First-principles data

r2SCAN+rVV10 run on 180° domain wall parallel to (213̄0) in ZnO (wurtzite, P6_3mc), stepped IDB* (a kink each 2½ cells), propagating through movement of those kinks, under +1% c-plane biaxial strain finished: mean bond length of Zn (inside a domain) = 1.974 Å, mean bond length of Zn (at the wall) = 1.973 Å, mean bond length of Zn (at the moving wall's transition state) = 1.981 Å
r2SCAN+rVV10 run on 180° domain wall parallel to (213̄0) in Zn₀.₇₅₀Mg₀.₂₅₀O (wurtzite, P6_3mc), IDB* domain wall, kink-to-kink distance 2½ cells, step carried by the kinks already present, one random site decoration over 216 sites finished: mean bond length of Zn (inside a domain) = 1.970 Å, mean bond length of Mg (inside a domain) = 1.959 Å, mean bond length of Zn (at the wall) = 1.969 Å, mean bond length of Mg (at the wall) = 1.957 Å
r2SCAN+rVV10 run on 180° domain wall parallel to (213̄0) in Zn₀.₅₈₃Mg₀.₄₁₇O (wurtzite, P6_3mc), IDB* domain wall, kink-to-kink distance 2½ cells, step carried by the kinks already present, one random site decoration over 216 sites finished: mean bond length of Zn (inside a domain) = 1.973 Å, mean bond length of Mg (inside a domain) = 1.962 Å, mean bond length of Zn (at the wall) = 1.972 Å, mean bond length of Mg (at the wall) = 1.960 Å
r2SCAN+rVV10 run on 180° domain wall parallel to (112̄0) in Zn₀.₈₃₃Cd₀.₁₆₇O (wurtzite, P6_3mc), armchair IDB, one random alloy configuration, 240 sites finished: mean bond length of Zn (inside a domain) = 1.972 Å, mean bond length of Cd (inside a domain) = 2.169 Å, mean bond length of Zn (at the wall) = 1.971 Å, mean bond length of Cd (at the wall) = 2.167 Å